Calculated properties

Calculations on Hf2SbAs [P63/mmc, No. 194] with r2SCAN meta-GGA yield a 400–700 nm absorption cross section per volume of a sphere in water in the small-particle limit of 13 μm²/μm³ and a 700–1350 nm absorption cross section per volume of a sphere in water in the small-particle limit of 5.9 μm²/μm³.
With r2SCAN meta-GGA, we obtain for Y6Ge2PS3 [C2/m, No. 12] a 400–700 nm absorption cross section per volume of a sphere in water in the small-particle limit of 16 μm²/μm³ and a 700–1350 nm absorption cross section per volume of a sphere in water in the small-particle limit of 7.2 μm²/μm³.
Calculations on Au6InAl [C2/m, No. 12] with r2SCAN meta-GGA yield a 400–700 nm absorption cross section per volume of a sphere in water in the small-particle limit of 21 μm²/μm³ and a 700–1350 nm absorption cross section per volume of a sphere in water in the small-particle limit of 2.4 μm²/μm³.
Calculations on Mg5RhIr2 [Pbam] with r2SCAN meta-GGA yield a 400–700 nm absorption cross section per volume of a sphere in water in the small-particle limit of 21 μm²/μm³ and a 700–1350 nm absorption cross section per volume of a sphere in water in the small-particle limit of 4.4 μm²/μm³.
With r2SCAN meta-GGA, we obtain for ScNi2In2 [P4/nmm, No. 129] a 400–700 nm absorption cross section per volume of a sphere in water in the small-particle limit of 17 μm²/μm³ and a 700–1350 nm absorption cross section per volume of a sphere in water in the small-particle limit of 5.7 μm²/μm³.
With r2SCAN meta-GGA, we obtain for SrPd2GaAs [P4/nmm, No. 129] a 400–700 nm absorption cross section per volume of a sphere in water in the small-particle limit of 34 μm²/μm³ and a 700–1350 nm absorption cross section per volume of a sphere in water in the small-particle limit of 6.0 μm²/μm³.
With r2SCAN meta-GGA, we obtain for Sr2Ag2Au [C2/m, No. 12] a 400–700 nm absorption cross section per volume of a sphere in water in the small-particle limit of 32 μm²/μm³ and a 700–1350 nm absorption cross section per volume of a sphere in water in the small-particle limit of 7.7 μm²/μm³.
Calculations on Hf2Cu7 [C2/m, No. 12] with r2SCAN meta-GGA yield a 400–700 nm absorption cross section per volume of a sphere in water in the small-particle limit of 17 μm²/μm³ and a 700–1350 nm absorption cross section per volume of a sphere in water in the small-particle limit of 4.4 μm²/μm³.
With r2SCAN meta-GGA, we obtain for CaPd3B [P21/m, No. 11] a 400–700 nm absorption cross section per volume of a sphere in water in the small-particle limit of 19 μm²/μm³ and a 700–1350 nm absorption cross section per volume of a sphere in water in the small-particle limit of 5.8 μm²/μm³.
Calculations on Sc2Ni3IrGe4 [P-4m2, No. 115] with r2SCAN meta-GGA yield a 400–700 nm absorption cross section per volume of a sphere in water in the small-particle limit of 15 μm²/μm³ and a 700–1350 nm absorption cross section per volume of a sphere in water in the small-particle limit of 5.7 μm²/μm³.
With r2SCAN meta-GGA, we obtain for Ni4Rh3Zn [I4/mmm, No. 139] a 400–700 nm absorption cross section per volume of a sphere in water in the small-particle limit of 12 μm²/μm³ and a 700–1350 nm absorption cross section per volume of a sphere in water in the small-particle limit of 2.5 μm²/μm³.
With r2SCAN meta-GGA, we obtain for BaPdIn2Ge [I4mm] a 400–700 nm absorption cross section per volume of a sphere in water in the small-particle limit of 16 μm²/μm³ and a 700–1350 nm absorption cross section per volume of a sphere in water in the small-particle limit of 7.1 μm²/μm³.
With r2SCAN meta-GGA, we obtain for AgPd5Se8 [F-43m] a 400–700 nm absorption cross section per volume of a sphere in water in the small-particle limit of 19 μm²/μm³ and a 700–1350 nm absorption cross section per volume of a sphere in water in the small-particle limit of 5.0 μm²/μm³.
With r2SCAN meta-GGA, we obtain for Sc2FeRh5B2 [P4/mbm, No. 127] a 400–700 nm absorption cross section per volume of a sphere in water in the small-particle limit of 11 μm²/μm³ and a 700–1350 nm absorption cross section per volume of a sphere in water in the small-particle limit of 3.8 μm²/μm³.
Calculations on CuGaTiSe3 [Cmcm, No. 63] with r2SCAN meta-GGA yield a 400–700 nm absorption cross section per volume of a sphere in water in the small-particle limit of 14 μm²/μm³ and a 700–1350 nm absorption cross section per volume of a sphere in water in the small-particle limit of 3.9 μm²/μm³.
Calculations on Fe2RhCu [Cmmm, No. 65] with r2SCAN meta-GGA yield a 400–700 nm absorption cross section per volume of a sphere in water in the small-particle limit of 13 μm²/μm³ and a 700–1350 nm absorption cross section per volume of a sphere in water in the small-particle limit of 4.5 μm²/μm³.
With r2SCAN meta-GGA, we obtain for Nb2VW8 [C2/m] a 400–700 nm absorption cross section per volume of a sphere in water in the small-particle limit of 11 μm²/μm³ and a 700–1350 nm absorption cross section per volume of a sphere in water in the small-particle limit of 4.2 μm²/μm³.
Calculations on ScPSe [P4/nmm, No. 129] with r2SCAN meta-GGA yield a 400–700 nm absorption cross section per volume of a sphere in water in the small-particle limit of 14 μm²/μm³ and a 700–1350 nm absorption cross section per volume of a sphere in water in the small-particle limit of 6.3 μm²/μm³.
Calculations on MgRuZn6 [C2/m, No. 12] with r2SCAN meta-GGA yield a 400–700 nm absorption cross section per volume of a sphere in water in the small-particle limit of 8.7 μm²/μm³ and a 700–1350 nm absorption cross section per volume of a sphere in water in the small-particle limit of 3.7 μm²/μm³.
With r2SCAN meta-GGA, we obtain for VCr2Mn [Immm] a 400–700 nm absorption cross section per volume of a sphere in water in the small-particle limit of 9.2 μm²/μm³ and a 700–1350 nm absorption cross section per volume of a sphere in water in the small-particle limit of 3.1 μm²/μm³.
With r²SCAN+rVV10, we obtain for Ca2YSe3 [Immm, No. 71] a 400–700 nm absorption cross section per volume of a sphere in water in the small-particle limit of 3.4 μm²/μm³ and a 700–1350 nm absorption cross section per volume of a sphere in water in the small-particle limit of 31 μm²/μm³.
With r2SCAN meta-GGA, we obtain for VNi2B4 [Immm, No. 71] a 400–700 nm absorption cross section per volume of a sphere in water in the small-particle limit of 14 μm²/μm³ and a 700–1350 nm absorption cross section per volume of a sphere in water in the small-particle limit of 4.9 μm²/μm³.
With r2SCAN meta-GGA, we obtain for Zr4N3S [P63/mmc] a 400–700 nm absorption cross section per volume of a sphere in water in the small-particle limit of 28 μm²/μm³ and a 700–1350 nm absorption cross section per volume of a sphere in water in the small-particle limit of 3.2 μm²/μm³.
With r2SCAN meta-GGA, we obtain for Ru5PdGa6 [Immm, No. 71] a 400–700 nm absorption cross section per volume of a sphere in water in the small-particle limit of 16 μm²/μm³ and a 700–1350 nm absorption cross section per volume of a sphere in water in the small-particle limit of 10 μm²/μm³.
Calculations on NbPd14In [P4/mmm] with r2SCAN meta-GGA yield a 400–700 nm absorption cross section per volume of a sphere in water in the small-particle limit of 13 μm²/μm³ and a 700–1350 nm absorption cross section per volume of a sphere in water in the small-particle limit of 3.2 μm²/μm³.
Calculations on BaPd4P2 [Cmmm, No. 65] with r2SCAN meta-GGA yield a 400–700 nm absorption cross section per volume of a sphere in water in the small-particle limit of 20 μm²/μm³ and a 700–1350 nm absorption cross section per volume of a sphere in water in the small-particle limit of 9.1 μm²/μm³.
Calculations on Ni3Co3Se8 [R-3m, No. 166] with r2SCAN meta-GGA yield a 400–700 nm absorption cross section per volume of a sphere in water in the small-particle limit of 18 μm²/μm³ and a 700–1350 nm absorption cross section per volume of a sphere in water in the small-particle limit of 5.8 μm²/μm³.
With r2SCAN meta-GGA, we obtain for Rh2WIn [P4/mmm] a 400–700 nm absorption cross section per volume of a sphere in water in the small-particle limit of 12 μm²/μm³ and a 700–1350 nm absorption cross section per volume of a sphere in water in the small-particle limit of 3.8 μm²/μm³.
With r2SCAN meta-GGA, we obtain for MoNi4 [I4/m] a 400–700 nm absorption cross section per volume of a sphere in water in the small-particle limit of 7.3 μm²/μm³ and a 700–1350 nm absorption cross section per volume of a sphere in water in the small-particle limit of 2.5 μm²/μm³.
With r2SCAN meta-GGA, we obtain for HfZn11Al [C2/m, No. 12] a 400–700 nm absorption cross section per volume of a sphere in water in the small-particle limit of 7.0 μm²/μm³ and a 700–1350 nm absorption cross section per volume of a sphere in water in the small-particle limit of 3.3 μm²/μm³.
With r2SCAN meta-GGA, we obtain for BaMg4Zn2 [Cmmm, No. 65] a 400–700 nm absorption cross section per volume of a sphere in water in the small-particle limit of 18 μm²/μm³ and a 700–1350 nm absorption cross section per volume of a sphere in water in the small-particle limit of 3.5 μm²/μm³.
Calculations on La4Sn5Si2 [P2/m, No. 10] with r2SCAN meta-GGA yield a 400–700 nm absorption cross section per volume of a sphere in water in the small-particle limit of 16 μm²/μm³ and a 700–1350 nm absorption cross section per volume of a sphere in water in the small-particle limit of 5.4 μm²/μm³.